First-principles data

formula	space group	system	theory	remark	VBM depth below vacuum [eV]
KO3Br	R3m	(11-20) surface, 18.1 Å film	PBEsol	-	6.41
clinopyroxene magnesium metagermanate(001)	-	10.3 Å film	PBE+D3(BJ)	-	6.73
PbSiAsSb	R3m	2D slab, 1 layer	rev-vdW-DF2	doubtful	4.94
InGaSeTe	C2	(100) surface, 12.7 Å film	HSE06@PBE	-	5.41
cadmium metastannate	-	(0001) thin film, about 15 Å thick (on the ordered crystal's own axes)	PBE+D3	-	6.25
Al2CS	R3m	(11-20) surface, 8.6 Å film	PBEsol	-	4.66
AlGaCu2O4(010)	C2/m	5.9 Å film	PBE	-	4.87
lead tetrafluoride	I4/mmm	2D slab, 3 layers	LDA	-	10.77